First-principles data

Compound & Symmetry & Case & Functional & Remark & Surface energy γ [J m⁻²] \\
\hline
magnesium manganese germanide (MgMnGe) & P4/nmm & (100) slab, 3.8 Å thick film & DFT (PBEsol) & - & 1.5 \\
MgAg5Ga6 & C2/m & (010) surface, 4.4 Å film & r2SCAN+D3(BJ)-ATM & - & 1.0 \\
Mg2Ga2Al3 intermetallic & C2/m & (100) slab, 9.4 Å thick film & DFT (PBEsol) & - & 0.8 \\
Ir2Rh intermetallic & I4/mmm & (101) slab, 10.5 Å thick film & vdW-DF3-opt2 & doubtful: it includes the strain energy of another functional's geometry & 3.0 \\
Zr4CN3(110) surface & P4/mmm & 9.2 Å thick film & DFT (PBEsol) & - & 1.6 \\
Pt2AuZn7 intermetallic & P3m1 & (11-20) slab, 6.4 Å thick film & r2SCAN+D3(BJ)-ATM+SOC & doubtful: it includes the strain energy of another functional's geometry & 1.2 \\
V4Mo3 & R-3m & (0001) surface, 6.2 Å film & HSE06 hybrid DFT & doubtful: it includes the strain energy of another functional's geometry & 3.5 \\
Rh2ZnSn4 intermetallic & R-3m & (10-11) slab, 7.4 Å thick film & DFT (PBEsol) & - & 0.9 \\
Ca2Cu2Ga intermetallic & C2/c & (010) slab, 11.1 Å thick film & SevenNet-0 (machine-learned potential) & - & 0.7 \\
cadmium zinc selenide (CdZnSe2) & Pmn21 & (100) slab, 8.2 Å thick film & DFT (PBEsol) & - & 0.3 \\
In8Sn3 intermetallic & C2/m & (100) slab, 15.3 Å thick film & DFT (PBEsol) & - & 0.5 \\
Au2SnBi2 intermetallic & P21/m & (010) slab, 4.3 Å thick film & DFT (PBEsol) & - & 0.4 \\
lanthanum silver antimonide (LaAgSb2) & P4/nmm & (100) slab, 8.8 Å thick film & MACE-MPA-0 (machine-learned potential) & - & 0.8 \\
beryllium zinc sulfide (BeZnS2) & Pna21 & (100) slab, 9.3 Å thick film & r2SCAN meta-GGA & - & 0.5 \\
YScCu intermetallic & I4mm & (110) slab, 9.4 Å thick film & HSE06 hybrid DFT & doubtful: it includes the strain energy of another functional's geometry & 1.1 \\
InAl4As3Sb2 & Cm & (010) surface, 4.2 Å film & HSE06 hybrid DFT & - & 0.5 \\